{"compound": "(0001)-oriented cobalt metal surface", "space_group": "P6₃/mmc, #194", "system": "non-reconstructed", "method": "DFT-PBEsol", "remark": "not checked against measurements", "surface energy [J/m2]": 2.52, "measured": "Co (phase not stated): mean surface energy 2.282 J/m² (high temperature, printed temperature unit doubtful)"}